Calculated properties

## Zr5MnZn4 (P4/mmm)
r²SCAN results
Zr 4d orbital occupancy per atom: 3.4
band center ε_4d − EF of occupied Zr states: -1.84 eV
Mn 3d orbital occupancy per atom: 5.7
band center ε_3d − EF of occupied Mn states: -2.59 eV
Zn 3d orbital occupancy per atom: 9.9
band center ε_3d − EF of occupied Zn states: -7.36 eV

## AcAlPuO6 (P312)
r²SCAN+U results
Pu 6d orbital occupancy per atom: 1.5
mean energy of the filled plutonium 6d states measured from the valence band edge: -3.83 eV
Pu 5f orbital occupancy per atom: 4.7
mean energy of the filled plutonium 5f states measured from the valence band edge: -1.96 eV
O 2p orbital occupancy per atom: 4.7
mean energy of the filled oxygen 2p states measured from the valence band edge: -2.66 eV

## Sr4GdBiO8 (P2/m)
r²SCAN results
Gd 5d orbital occupancy per atom: 1.3
mean energy of the filled gadolinium 5d states measured from the valence band edge: -1.70 eV
Gd 4f orbital occupancy per atom: 7.1
mean energy of the filled gadolinium 4f states measured from the valence band edge: -1.68 eV
Bi 6s orbital occupancy per atom: 1.1
mean energy of the filled bismuth 6s states measured from the valence band edge: -9.62 eV

## SnTa3Te6 (P6_3/mcm)
r²SCAN+rVV10 results
Sn 5s orbital occupancy per atom: 1.9
band center ε_5s − EF of occupied Sn states: -6.40 eV
Sn 5p orbital occupancy per atom: 1.9
Ta 5d orbital occupancy per atom: 4.2
band center ε_5d − EF of occupied Ta states: -2.29 eV
Te 5s orbital occupancy per atom: 1.7

## CuNiAlF6 (P-31c)
r²SCAN+U results
F 2p orbital occupancy per atom: 5.7
mean energy of the filled fluorine 2p states measured from the valence band edge: -7.44 eV

## C16H12Cu2HgI4N2S (C2/c)
r²SCAN+rVV10 results
N 2p orbital occupancy per atom: 3.7
mean energy of the filled nitrogen 2p states measured from the valence band edge: -5.50 eV
H 1s orbital occupancy per atom: 0.7
mean energy of the filled hydrogen 1s states measured from the valence band edge: -6.58 eV
Cu 3d orbital occupancy per atom: 9.7
mean energy of the filled copper 3d states measured from the valence band edge: -1.23 eV

## Ba2SrMoO6 (P2_1/c)
r²SCAN results
Ba 5p orbital occupancy per atom: 5.9
mean energy of the filled barium 5p states measured from the valence band edge: -10.70 eV
Mo 4d orbital occupancy per atom: 3.3
mean energy of the filled molybdenum 4d states measured from the valence band edge: -3.71 eV
O 2p orbital occupancy per atom: 5.1
mean energy of the filled oxygen 2p states measured from the valence band edge: -1.60 eV

## BaAgAl2 (R-3m)
r²SCAN results
Ba 5p orbital occupancy per atom: 6.0
band center ε_5p − EF of occupied Ba states: -14.00 eV
Ag 4d orbital occupancy per atom: 9.7
band center ε_4d − EF of occupied Ag states: -5.71 eV
Al 3p orbital occupancy per atom: 2.6
band center ε_3p − EF of occupied Al states: -2.53 eV

## CsTl5Bi2 (Immm)
r²SCAN+rVV10 results
Cs 5p orbital occupancy per atom: 5.9
band center ε_5p − EF of occupied Cs states: -9.85 eV
Tl 6s orbital occupancy per atom: 1.7
band center ε_6s − EF of occupied Tl states: -5.70 eV
Tl 6p orbital occupancy per atom: 1.5
Bi 6s orbital occupancy per atom: 1.7

## ScSBr (Pmmn)
r²SCAN+rVV10 results
Sc 3d orbital occupancy per atom: 1.6
S 3p orbital occupancy per atom: 4.8
mean energy of the filled sulfur 3p states measured from the valence band edge: -1.98 eV
Br 4p orbital occupancy per atom: 5.4
mean energy of the filled bromine 4p states measured from the valence band edge: -1.98 eV

## Sc3GaCN (P-3m1)
r²SCAN results
Sc 3d orbital occupancy per atom: 1.6
band center ε_3d − EF of occupied Sc states: -2.17 eV
Ga 4s orbital occupancy per atom: 1.3
band center ε_4s − EF of occupied Ga states: -5.39 eV
Ga 4p orbital occupancy per atom: 2.2
band center ε_4p − EF of occupied Ga states: -1.67 eV

## RbLiTl2Se2 (Pmc2_1)
r²SCAN+rVV10 results
Rb 4p orbital occupancy per atom: 6.0
mean energy of the filled rubidium 4p states measured from the valence band edge: -10.66 eV
Tl 6s orbital occupancy per atom: 1.7
mean energy of the filled thallium 6s states measured from the valence band edge: -4.55 eV
Tl 6p orbital occupancy per atom: 1.2
Se 4p orbital occupancy per atom: 4.9

## CsRbGeTe3 (C2/m)
r²SCAN+rVV10 results
Cs 5p orbital occupancy per atom: 6.0
mean energy of the filled cesium 5p states measured from the valence band edge: -8.19 eV
Rb 4p orbital occupancy per atom: 6.0
mean energy of the filled rubidium 4p states measured from the valence band edge: -10.90 eV
Ge 4s orbital occupancy per atom: 1.4
mean energy of the filled germanium 4s states measured from the valence band edge: -9.05 eV

## HgGeSb2 (I-42d)
r²SCAN+rVV10 results
Hg 5d orbital occupancy per atom: 9.9
band center ε_5d − EF of occupied Hg states: -7.62 eV
Ge 4s orbital occupancy per atom: 1.4
band center ε_4s − EF of occupied Ge states: -9.55 eV
Ge 4p orbital occupancy per atom: 2.6
band center ε_4p − EF of occupied Ge states: -4.31 eV

## CrB2O6 (Ibam)
r²SCAN results
Cr 3d orbital occupancy per atom: 3.9
mean energy of the filled chromium 3d states measured from the valence band edge: -4.41 eV
B 2p orbital occupancy per atom: 1.0
mean energy of the filled boron 2p states measured from the valence band edge: -5.59 eV
O 2p orbital occupancy per atom: 4.7
mean energy of the filled oxygen 2p states measured from the valence band edge: -3.04 eV

## La2AuAs2O (C2/m)
r²SCAN results
La 5d orbital occupancy per atom: 1.6
mean energy of the filled lanthanum 5d states measured from the valence band edge: -3.72 eV
La 4f orbital occupancy per atom: 0.2
mean energy of the filled lanthanum 4f states measured from the valence band edge: -2.86 eV
Au 5d orbital occupancy per atom: 9.6
mean energy of the filled gold 5d states measured from the valence band edge: -5.25 eV